DFT results

compound  space group  case  method  remark  result
HfTa2Nb2C5  C2/m  N substituting for C (next to 1 Hf, 2 Nb and 3 Ta), 1 in 15  r2SCAN+SOC  -  density of states within about 0.4 eV of the Fermi level 0.295 states/eV per atom
Ta3TiV2C6  P3m1  Ge substituting for C (site 2 of 6), 1 in 24  HISS  doubtful: the cells may differ in a second way, such as a distortion that only some of them made, so their differences needn't come from the stated change  density of states within about 0.4 eV of the Fermi level 0.252 states/eV per atom
Ca-Cu-Bi compound CaCuBi2  P4/nmm  Sn dopant on a Bi site (SnBi) (8-fold site), site fraction 1/16  HSE06  -  density of states within about 0.4 eV of the Fermi level 0.386 states/eV per atom
Ti-Ni-Cu compound TiNi4Cu  F-43m  -  HISS  -  density of states within about 0.4 eV of the Fermi level 0.394 states/eV per atom
D03 Fe3Si  -  In dopant on a Si site (InSi), 25% In doping  LDA  -  density of states within about 0.4 eV of the Fermi level 0.965 states/eV per atom; spin polarisation near the Fermi level -3.09 %; net spin moment of the cell 20.39 μB; largest spin moment on one atom 2.488 μB
LaMn2B2 (lanthanum manganese boride)  Fmmm  -  LDA  -  density of states within about 0.4 eV of the Fermi level 0.936 states/eV per atom; spin polarisation near the Fermi level -1.40 %; largest spin moment on one atom 1.218 μB
LaAu2Ge2 (lanthanum gold germanide)  I4/mmm  Pd dopant on an Au site (PdAu), site fraction 1/10  HSE06  -  density of states within about 0.4 eV of the Fermi level 0.244 states/eV per atom
Yb3Pt4  R-3  -  AM05  -  density of states within about 0.4 eV of the Fermi level 0.465 states/eV per atom